Q: What does transition-state theory on r2SCAN+rVV10 (no better than guessing on published processes) give for the initial uptake of tricarbonyl(trimethylenemethane)ruthenium after the inhibitor ethanol (100 Pa; a full layer wherever it stays) on bare TiN(100) surface versus an amorphous SiO₂ surface with 4.1 OH per nm² (precursor pressure of 10 Pa) (remark: this method missed its lab check on sticking probabilities; first steps on ideal surfaces, not a film's selectivity; one patch of a glass that a learned potential made; the reference surface relaxed to a lower form; the slab has a lower form; this approach missed its lab check on selectivity; uptake on TiN(100) may be too low)?
A: The log10 of the uptake rate on TiN(100) over that on SiO₂ at 150 °C is -22.5.

Task: estimate the transition-state theory on rev-vdW-DF2//r2SCAN+rVV10 result for pentakis(dimethylamido)tantalum adsorbed on methylated amorphous SiO2 (a model of SiOCH), with 2.8 Si-CH3 and 1.4 OH per nm² (1.45 nm² cell, gas at 10 Pa) (remark: not checked against measurements; one patch of a glass that a learned potential made; the slab may have a lower form).
Answer: log10 of the equilibrium fractional coverage by the intact molecule at 250 °C, ignoring reactions -8.3

Q: What does r2SCAN give for a Ga atom (bonded to 4 O; 2.47 Å from the defect) at an O vacancy holding two H (charge +2; as one H on metal and a hydroxyl; the missing O was bonded to 1 In, 1 Ga and 1 Zn; nearest metals Zn at 1.9 Å, Ga at 2.0 Å, In at 2.5 Å, Ga at 2.7 Å and Ga at 3.1 Å) in amorphous InGaZnO₄ (remark: such values missed their lab check; a learned potential made the glass)?
A: The C_Q(⁷¹Ga) is -12.4 MHz and the quadrupolar asymmetry parameter ηQ is 0.80.

Task: estimate the DLPNO-CCSD(T)/CBS//B3LYP-D4 plus ωB97M-V/SMD solvation result for Si–Ge bond cleavage in SiF₃-GeH₃ (a cluster model of SiGe) by F⁻ in aqueous solution (associative attack at 1 molar etchant, with 3 more water molecules included explicitly) (remark: this method missed its lab check; ωB97M-V's barriers for Ge and SiGe are far above those from measured etch rates).
Answer: free energy of activation ΔG_act (25 °C, max. rise from reactants or any prior minimum) 51.5 kJ/mol and decadic logarithm of the Eyring–Polanyi rate per bond in s⁻¹ at 25 °C with etchant at 1 mol dm⁻³ 3.8

Q: What does PW6B95-D3(BJ)//ωB97X-D3(BJ) give for the gas-phase insertion reaction of SiF₂ with HfCl₄ giving Hf(SiClF₂)Cl₃ (remark: the same calculation in ωB97M-V missed its lab check on activation energies; DFT didn't confirm the whole path)?
A: The TS enthalpy at 298 K relative to separated reactants (singlet pathway, step 1 of 2) is -37.8 kJ/mol.

Q: What does ωB97M-V//PBE0-D3(BJ) give for the gas-phase reaction AlH2(CH3) → Al(CH3) + H2 (remark: this method missed its lab check)?
A: The reaction enthalpy ΔrH at T = 298 K is 113.1 kJ/mol.

Task: estimate the HSE06 result for Mg at the Hf position complexed with H at an interstitial site (Mg_{Hf}–Hᵢ) in monoclinic hafnia (space group P2₁/c) (most stable geometry for each charge state) (remark: the pair may not be bound; not checked against measurements).
Answer: defect level E(-1/-3) − Ev, hydrostatic strain with ΔV/V₀ = -1.5% 4.788 eV, defect level E(-1/-3) − Ev, hydrostatic strain with ΔV/V₀ = +1.5% 4.681 eV, thermodynamic transition level ε(-1/-3) relative to the valence band maximum under +2% biaxial strain in the (001) plane 4.600 eV, (-1/-3) charge transition level above the VBM at -1% strain under uniaxial stress along [100] 4.784 eV and (-1/-3) charge transition level above the VBM at +1% strain under uniaxial stress along [100] 4.667 eV

Task: estimate the DD-r2SCAN result for N at an interstitial site (Nᵢ) in β-gallium(III) oxide (space group C2/m) (spin-polarized, total moment 0 μB at charge state +3 and 1 μB at charge state +2, not the lowest-energy structure but a metastable one at charge state +3) (remark: the same atoms are lower as another defect; such values missed their lab check).
Answer: 0 K emission peak width (FWHM) for capture of a CBM electron by the +3 charge state 0.65 eV

Q: What does r2SCAN-D4//PBE0-D3(BJ) give for the gas-phase reaction cyclo[C(CH2CH3)(SiI3)CHCHCHCH] → cyclo[C(CHCH3)CHCHCHCH] + SiHI3 (remark: the same calculation in ωB97M-V missed its lab check on main-group barriers)?
A: The ΔH‡(298 K), single step is 265.9 kJ/mol.

Task: estimate the r2SCAN-D4/SMD//B3LYP-D4 with no outer waters result for the displacement of 2 H₂O from [Ni(H₂O)₆]²⁺(aq) by C₅H₇O₂⁻(aq) to form [Ni(C₅H₇O₂)(H₂O)₄]⁺(aq) (ligand, in any protonation state: acetylacetonate) (remark: the same calculation in ωB97M-V/SMD missed its lab check; the method's mean absolute error on like measurements is 8.8 log units).
Answer: binding constant expressed as log10 K at 25 °C 17.2

Task: estimate the r2SCAN on r2SCAN+rVV10 geometries result for intact adsorbed MeOH on amorphous Al₂O₃ surface with OH at an areal density of 7.2 nm⁻² (θ = 0.90 nm⁻²) (remark: one small patch, and a learned potential made the glass; the surface is metastable, as it has a lower form).
Answer: adsorption-induced vacuum level shift ΔE_vac (relative to the surface without adsorbate) -0.64 eV

Task: estimate the rev-vdW-DF2 result for AlHMe2 adsorbed on bare Cu(111) (coverage 1.14 per nm², intact) (remark: the same calculation in r2SCAN+rVV10 missed its lab check; counts from the monomer, though the vapour can be largely dimers).
Answer: energy of adsorption, negative when adsorption is favorable -1.41 eV

Task: estimate the HSE06 ΔSCF on r2SCAN geometries result for an In atom (with a share of the trapped electrons; neighbours O at 2.07, 2.10 and 2.19 Å; nearest metal In at 2.98 Å; 1.69 Å from the defect) at an O vacancy (charge 0; the missing O was bonded to 4 In; nearest metals In at 1.7 Å, In at 1.9 Å, In at 2.4 Å, In at 2.7 Å and In at 3.5 Å) in a-InGaZnO (In:Ga:Zn = 4:1:1) (remark: not checked against measurements; a learned potential made the glass).
Answer: In 3d XPS binding energy shift vs. the mean over In atoms in the defect-free film 0.03 eV

Task: estimate the RPBE on r2SCAN geometries result for Na on Al's site in CuAl2 (space group I4/mcm) (remark: not checked against measurements).
Answer: Na impurity formation energy, referenced to bulk Na and bulk Al 1.09 eV

Q: What does HSE06 give for Cl at the C position complexed with F at an interstitial site (Cl_{C}–Fᵢ) in 4H-silicon carbide (space group P6₃mc) (most stable geometry for each charge state) (remark: not checked against measurements)?
A: The trap level Et − Ev (1+/0) is 2.46 eV, the dε(+1/0)/dP, referenced to the VBM is 5 meV/GPa and the pressure derivative of the (+1/0) level depth below the conduction-band minimum is -2 meV/GPa.

Q: What does HSE06 give for P migration by the vacancy mechanism in β-Si3N4 (space group P63/m) (path: the lowest for long-range travel along one line, on N's site, paired with a vacancy of N, charge +1) (remark: a rival form or path lies close; not checked against measurements)?
A: The lowest eigenvalue of the saddle-point elastic dipole tensor relative to the orientation-averaged ground state (positive for lattice expansion) is -7.3 eV, the intermediate principal value of the saddle-point elastic dipole tensor relative to the orientation-averaged ground state (positive = expansive) is 3.6 eV and the largest principal value of the saddle-point elastic dipole tensor relative to the orientationally averaged ground-state dipole tensor (positive for lattice expansion) is 13.4 eV.

Task: estimate the ωB97X-D3(BJ) result for the reactant complex of the gas-phase reaction HfCpCl3 + Si(OH)3(Si(OH)3) → Hf(Si(OH)3)CpCl2 + SiCl(OH)3 (singlet; second reactant: a molecular model of an oxygen vacancy, which is an Si-Si bond; surface modeled: silica).
Answer: silicon–chlorine distance for the bond that the reaction forms 3.18 Å and silicon-chlorine bond order from Mayer analysis for the bond that the reaction forms 0.07

Task: estimate the optB86b-vdW on r2SCAN geometries result for Ni on N's site in Ta2N (space group P-31m) (the lowest of the inequivalent sites) (remark: not checked against measurements).
Answer: defect formation energy of dissolved Ni, chemical potentials set by bulk Ni and N₂ 5.50 eV

Q: What does r2SCAN+rVV10 give for the reaction Ti-O + HF → Ti-F + H-O of one molecule with one Ti-O bond in a-TiO₂ (for one 1.78 Å Ti–O bond chosen for its low-energy transition state, attacked Ti coordinated by 5 O, leaving O by 2 Ti, Ti–O–Ti angle 131°) (remark: barely checked against measurements; a learned potential made the glass; other bonds change too; probably about 0.2 eV too low, to judge by coupled cluster on molecules; the search is unsure in glasses with a metal; the attacked bond doesn't fully break; the energy may include a settling of the glass)?
A: The reaction barrier measured from the free molecule and the empty glass is -0.21 eV.

Q: What does B3LYP-D4/C-PCM give for the fourth intermediate in the aqueous cleavage of the Si-O bond of SiF3-OSiH3 (a cluster model of SiO2) by water (helped by NH3) (3 further explicit waters, etchant at 1 mol/L, associative path; at this point: adduct)?
A: The Si–O distance to the leaving group is 2.013 Å.

Q: What does ωB97M-V/C-PCM//B3LYP-D4 give for the hydrolysis of the Si–C bond of SiF₃-CH₃ (a low-k organosilicate cluster model) in aqueous solution (extra explicit H2O: 4, medium: pure water, path: associative, not the lowest found) (remark: this method missed its lab check)?
A: The free energy of activation ΔG_act (25 °C, max. rise from reactants or any prior minimum) is 163.3 kJ/mol.

Task: estimate the r2SCAN result for an O atom (bonded to 1 In, 1 Ga and 1 Zn; 2.25 Å from the defect) at an O vacancy holding two H (charge +2; as one H on metal and a hydroxyl; the missing O was bonded to 1 Ga and 3 Zn; nearest metals Ga at 1.8 Å, Zn at 2.1 Å, Zn at 2.3 Å, Zn at 2.8 Å and Zn at 3.3 Å) in amorphous In-Ga-Zn oxide (In:Ga:Zn = 1:3:6) (remark: not checked against measurements; a learned potential made the glass; the structure isn't a minimum in HSE06; without the cell's charged background, about 0.2 eV higher per unit of positive charge; with the core hole its sign may differ).
Answer: initial-state O 1s core-level binding energy shift relative to the O average in the defect-free film -0.36 eV and initial-state chemical shift of the O 1s XPS binding energy from the same atom's defect-free value 0.14 eV

Q: What does HSE06 on r2SCAN geometries give for an In atom (bonded to 6 O at 2.10 to 2.31 Å) in a-InGaZnO (In:Ga:Zn = 5:1:3) (melt-quench model no. 2, without defects) (remark: such values missed their lab check, which had only other elements; a learned potential made the glass)?
A: The ¹¹⁵In quadrupolar coupling constant C_Q is -103 MHz.

Q: What does RPBE on rescaled r2SCAN geometries (VASP) give for O interstitial at the (111) coherent twin boundary in aluminum (Al) (space group Fm3̄m) (ΔE = E(site) − E(most stable bulk site)) (remark: not checked against measurements)?
A: The site energy at 1.7 Å from the fault center with 4 Al neighbors is -0.006 eV.

Q: What does rev-vdW-DF2 give for the reaction Ta(N(CH3)2)* + H* → Ta* + HN(CH3)2* on Si-terminated TaSi2(10-12) (remark: the saddle is only one stage's, and another may be higher; DFT didn't follow the whole path)?
A: The breaking Ta-C bond distance at the TS is 4.26 Å, the TS N···H distance (bond formation) is 1.02 Å, the magnitude of the TS imaginary frequency with the slab atoms held fixed is 69 cm-1, the q_Bader(ads) at the TS is 0.60 e and the ZPE correction to Ea,fwd is 0.12 eV.

Q: What does HSE06 ΔSCF on r2SCAN geometries give for the nearest metal to an H on metal at interstitial H (charge -1) in a-InGaZnO (In:Ga:Zn = 5:1:6) (remark: not checked against measurements; a learned potential made the glass; without the cell's charged background, about 0.2 eV higher per unit of positive charge; some sites include a lasting rearrangement of the glass; most sites probably have a lower form)?
A: The In 3d core-level shift (CLS) averaged over 6 In sites and referenced to the mean In binding energy in the defect-free film is -0.13 eV, the ΔEB(In 3d) relative to the In average in the defect-free film (minimum of 6 In sites) is -0.60 eV, the Eb(In 3d, highest of 6 In sites) − Eb(In 3d, defect-free film mean) is 0.19 eV, the Zn 2p core-level shift (CLS) averaged over 9 Zn sites and referenced to the mean Zn binding energy in the defect-free film is 0.06 eV, the ΔEB(Zn 2p) relative to the Zn average in the defect-free film (minimum of 9 Zn sites) is -0.18 eV and the Eb(Zn 2p, highest of 9 Zn sites) − Eb(Zn 2p, defect-free film mean) is 0.21 eV.

Q: What does ωB97X-D3(BJ) give for gaseous InMe(NH3) (name: ammine(methyl)indium)?
A: The distance between In and C is 2.248 Å, the distance between In and N is 2.716 Å and the C–In–N valence angle is 80 °.

Task: estimate the r2SCAN+rVV10 result for the reaction Si-C + NH3 → Si-NH2 + H-C of one molecule with one Si-C bond in bridged organosilica glass (SiCOH) with 25% CH₂ and 75% O bridges (simulated as Si₃₂C₁₆O₄₈H₃₂) (pre-reaction complex at one representative 1.87 Å Si–C bond, attacked Si coordinated by 2 O and 2 C, leaving C by 2 H and 2 Si at 108°, 108° and 120° to that bond) (remark: the glass is a bond-switching model).
Answer: Si···C separation of the attacked centre and the leaving atom 1.87 Å, internuclear distance r between the attacked silicon and the nitrogen of the attacking molecule 4.33 Å, N–H distance (N from the molecule, H the transferred atom) 1.02 Å and r(leaving C···transferred H) 5.01 Å

Q: What does r2SCAN-D4//ωB97X-D3(BJ) give for the gas-phase dissociative electron attachment e⁻ + InH2(hmds) → InH(hmds) + H⁻ (hmds: bis(trimethylsilyl)amido) (remark: not checked against measurements)?
A: The thermochemical threshold at 0 K is 2.14 eV.

Q: What does r2SCAN-D4/SMD//B3LYP-D4 give for the aqueous cleavage of the Si-N bond of Si(NH2)2(OH)-NHSiH3 (a cluster model of silicon nitride) by water (helped by H2PO4⁻) (3 further explicit waters, etchant at 1 mol/L, associative path) (remark: this method missed its lab check)?
A: The reactant-complex free energy at 25 °C, referenced to the free reactants is -4.7 kJ/mol, the relative Gibbs energy of TS1 (Si-O formation, 25 °C, separated reactants taken as zero) is 19.3 kJ/mol, the Gibbs free energy of the first intermediate (adduct) relative to the separated reactants at 25 °C is -36.0 kJ/mol, the free energy of the second transition state (2 hydrogen transfers) with respect to the isolated reactants at 25 °C is -11.9 kJ/mol, the Gibbs free energy change from the separated reactants to the second intermediate, an adduct, at 25 °C is -43.6 kJ/mol and the ΔG(isolated reactants → TS3) at 25 °C with the Si-O bond forming in TS3 is -0.1 kJ/mol.

Q: What does r2SCAN on r2SCAN+rVV10 geometries give for a free-standing wurtzite (P6_3mc) GaN(0001) slab with 4 cation layers (2×2 surface unit cell (35 Å²) with 3 each of OH⁻ and H⁺ adsorbed on the positive and negative sides, respectively) (remark: not checked against measurements; rough, as the bare film leaves this phase)?
A: The E_ads per charge pair put on the faces of the bare film by taking up H₂O (negative if favourable) is -3.340 eV.

Q: What does RPBE ΔSCF on r2SCAN+rVV10 geometries give for a surface Co atom (bonded to 9 Co, and to O of the adsorbate; 0.2 Å above the adsorbate-free surface's top heavy atom) beside intact adsorbed MeOH on pristine Co(0001) (θ = 1.19 nm⁻²) (remark: its calibration, in a metal, may not carry over; about the mean of a spin-split line)?
A: The Fermi-referenced Co 2p3/2 XPS binding energy calibrated to a single measured peak is 778.15 eV.